Computed values

Q: What does r2SCAN+U give for KNi2Al2SbSi2O12 [#5]?
A: The ⟨γ⟩_Wulff is 0.57 J m⁻² and the percentage area of the main crystallographic form in the equilibrium habit is 75 %.

Q: What does r2SCAN+rVV10 give for HfZrGe2SbTe [P4/nmm]?
A: The ⟨γ⟩_Wulff is 0.65 J m⁻², the percentage area of the main crystallographic form in the equilibrium habit is 66 %, the ECS flatness is 4.03, the crystal elongation from the Wulff construction is 1, the ECS sphericity is 0.68 and the formation energy of a 5 nm nanoparticle is -0.579 eV per atom.

Task: estimate the r2SCAN+rVV10 result for Th9O10Te8 [I4/mmm].
Answer: ⟨γ⟩_Wulff 0.54 J m⁻², percentage area of the main crystallographic form in the equilibrium habit 69 %, ECS flatness 4.3, crystal elongation from the Wulff construction 1, ECS sphericity 0.65 and formation energy of a 5 nm nanoparticle -2.943 eV per atom

Q: What does r2SCAN+rVV10 give for alpha-SnSe [Pnma]?
A: The ⟨γ⟩_Wulff is 0.35 J m⁻², the percentage area of the main crystallographic form in the equilibrium habit is 33 %, the ECS flatness is 1.17, the crystal elongation from the Wulff construction is 1.3, the ECS sphericity is 0.89 and the formation energy of a 5 nm nanoparticle is -0.398 eV per atom.

Task: estimate the r²SCAN result for ScHf3C4 [Pm-3m].
Answer: ⟨γ⟩_Wulff 1.82 J m⁻², percentage area of the main crystallographic form in the equilibrium habit 100 %, ECS flatness 1, crystal elongation from the Wulff construction 1, ECS sphericity 0.81 and formation energy of a 5 nm nanoparticle -0.703 eV per atom

Q: What does r2SCAN+rVV10 give for Ba3SiO5 [I4/mcm] (face: (0 0 1))?
A: The ⟨γ⟩_Wulff is 0.97 J m⁻², the percentage area of the main crystallographic form in the equilibrium habit is 53 %, the ECS flatness is 1, the crystal elongation from the Wulff construction is 1.07, the ECS sphericity is 0.93 and the formation energy of a 5 nm nanoparticle is -3.101 eV per atom.

Q: What does r²SCAN give for ScGe2 [Cmcm] (face: (0 1 0)) (remark: with most of the surface rearranged)?
A: The ⟨γ⟩_Wulff is 1.04 J m⁻², the percentage area of the main crystallographic form in the equilibrium habit is 47 %, the ECS flatness is 1.02, the crystal elongation from the Wulff construction is 1.13, the ECS sphericity is 0.94 and the formation energy of a 5 nm nanoparticle is -0.423 eV per atom.

Q: What does r²SCAN give for SrRu2As2 [I4/mmm]?
A: The ⟨γ⟩_Wulff is 1.13 J m⁻², the percentage area of the main crystallographic form in the equilibrium habit is 25 %, the ECS flatness is 1.86, the crystal elongation from the Wulff construction is 1, the ECS sphericity is 0.90 and the formation energy of a 5 nm nanoparticle is -0.583 eV per atom.